Calculated properties

Task: estimate the DFT (PBE) result for ScAl3O6 (#8) (in the unit cell of GaAl3O6).
Answer: mean distance to the nearest neighbour 1.827 Å and mean distance from the Sc site to its 4 nearest neighbours 1.918 Å

Task: estimate the DFT (PBE) result for HfZrNbN3 (#156) (+3.6% (10-10) biaxial strain, out-of-plane dimension fixed).
Answer: mean distance to the nearest neighbour 2.269 Å, shortest distance from N to its first shell of neighbours 2.231 Å and longest distance from N to its first shell of neighbours 2.403 Å

Task: estimate the DFT (PBE) result for paraelectric hexagonal YMO (+1% (10-10) biaxial strain) (remark: doubtful: the cells may differ in a second way, such as a distortion that only some of them made, so their differences needn't come from the stated change).
Answer: mean distance to the nearest neighbour 1.990 Å and longest distance from Mn to its first shell of neighbours 2.314 Å

Task: estimate the DFT (PBEsol) result for a 2D sheet of AuC12.
Answer: mean distance to the nearest neighbour 1.566 Å, height between the outermost atoms 6.106 Å, lattice constant a 4.252 Å and mean distance from the Au site to its 30 nearest neighbours 3.863 Å

Task: estimate the DFT (PBEsol) result for SnSiC2 (P3m1) (on the lattice of PbSiC2).
Answer: mean distance to the nearest neighbour 2.018 Å and mean distance from the Sn site to its 4 nearest neighbours 2.163 Å

Q: What does rev-vdW-DF2 give for GaB3N2P2 (#187) (in the unit cell of AlB3N2P2)?
A: The mean distance to the nearest neighbour is 1.770 Å and the mean distance from the Ga site to its 3 nearest neighbours is 1.769 Å.

Task: estimate the DFT (PBE) result for RuNbN2 (P4/mmm) (on the lattice of TaNbN2).
Answer: mean distance to the nearest neighbour 2.208 Å and mean distance from the Ru site to its 6 nearest neighbours 2.209 Å

Task: estimate the DFT (PBE) result for Co2PtAl2 (#139) (in the unit cell of Co2CuAl2).
Answer: mean distance to the nearest neighbour 2.470 Å and mean distance from the Pt site to its 14 nearest neighbours 2.765 Å

Task: estimate the DFT (PBE) result for scandium tantalate (ScTaO4) (#115) (in the unit cell of TiTaO4).
Answer: mean distance to the nearest neighbour 2.018 Å and mean distance from the Sc site to its 4 nearest neighbours 2.055 Å

Q: What does DFT (PBEsol) give for Fe2CoNi (#119) (+2.4% strain along [110], no Poisson relaxation)?
A: The mean distance to the nearest neighbour is 2.451 Å, the shortest distance from Co to its first shell of neighbours is 2.451 Å and the longest distance from Co to its first shell of neighbours is 2.513 Å.

Task: estimate the DFT (PBEsol) result for Mg3Cd (#221) (+2.4% strain along [001], no Poisson relaxation).
Answer: mean distance to the nearest neighbour 3.114 Å, shortest distance from Mg to its first shell of neighbours 3.114 Å and longest distance from Mg to its first shell of neighbours 3.151 Å

Q: What does DFT (PBEsol) give for cubic LAO (#221) (+2.4% (001) biaxial strain, out-of-plane dimension fixed)?
A: The mean distance to the nearest neighbour is 2.066 Å, the shortest distance from O to its first shell of neighbours is 1.886 Å and the longest distance from O to its first shell of neighbours is 1.931 Å.

Q: What does DFT (PBEsol) give for O3-type sodium chromite (in the unit cell of NaNiO2)?
A: The mean distance to the nearest neighbour is 2.069 Å and the mean distance from the Cr site to its 6 nearest neighbours is 1.990 Å.

Q: What does DFT (PBEsol) give for Zr6CN5 (#12) (in the unit cell of Ti6CN5)?
A: The mean distance to the nearest neighbour is 2.108 Å and the mean distance from the Zr site to its 6 nearest neighbours is 2.111 Å.

Q: What does DFT (r2SCAN) give for TaVC2 (#174) (in the unit cell of TaNbC2)?
A: The mean distance to the nearest neighbour is 2.167 Å and the mean distance from the V site to its 6 nearest neighbours is 2.182 Å.

Task: estimate the DFT (PBE) result for Sr2HfSnO6 (#83) (+1.6% strain along [100], no Poisson relaxation).
Answer: mean distance to the nearest neighbour 2.203 Å, shortest distance from Sn to its first shell of neighbours 2.081 Å and longest distance from Sn to its first shell of neighbours 2.089 Å

Task: estimate the DFT (PBEsol) result for SnSi3O8 (#12) (in the unit cell of GeSi3O8).
Answer: mean distance to the nearest neighbour 1.765 Å and mean distance from the Sn site to its 6 nearest neighbours 1.969 Å

Task: estimate the DFT (r2SCAN) result for In4P2NSb (#160) (+1% (0001) biaxial strain, out-of-plane dimension fixed).
Answer: mean distance to the nearest neighbour 2.456 Å, shortest distance from P to its first shell of neighbours 2.519 Å and longest distance from P to its first shell of neighbours 2.594 Å

Task: estimate the PBE+D3(BJ) result for Bi4S3Te3 (#8) (+2.4% (100) biaxial strain, out-of-plane dimension fixed).
Answer: mean distance to the nearest neighbour 2.940 Å, shortest distance from Bi to its first shell of neighbours 2.767 Å and longest distance from Bi to its first shell of neighbours 3.316 Å

Q: What does DFT (PBEsol) give for a 2D sheet of NbMoS4?
A: The mean distance to the nearest neighbour is 2.410 Å, the height between the outermost atoms is 3.117 Å, the lattice constant a is 3.233 Å, the lattice constant b is 5.603 Å and the mean distance from the S site to its 3 nearest neighbours is 2.424 Å.

Task: estimate the DFT (PBEsol) result for a sheet of FeBrCl.
Answer: mean distance to the nearest neighbour 2.473 Å, height between the outermost atoms 3.114 Å, lattice constant a 3.534 Å, lattice constant b 6.093 Å and mean distance from the Fe site to its 4 nearest neighbours 2.466 Å

Task: estimate the DFT (PBEsol) result for defect chalcopyrite zinc gallium selenide (#82) ([110], [001] shear strain component = +2.25%).
Answer: mean distance to the nearest neighbour 2.432 Å, shortest distance from Ga to its first shell of neighbours 2.426 Å and longest distance from Ga to its first shell of neighbours 2.444 Å

Q: What does DFT (PBE) give for Y2ScNbO7 (#8) (+2.4% (010) biaxial strain, out-of-plane dimension fixed)?
A: The mean distance to the nearest neighbour is 1.999 Å, the shortest distance from O to its first shell of neighbours is 1.835 Å and the longest distance from O to its first shell of neighbours is 2.385 Å.

Task: estimate the DFT (PBEsol) result for SiGe3O8 (#71) (+3% (001) biaxial strain, out-of-plane dimension fixed).
Answer: mean distance to the nearest neighbour 1.874 Å, shortest distance from O to its first shell of neighbours 1.811 Å and longest distance from O to its first shell of neighbours 1.935 Å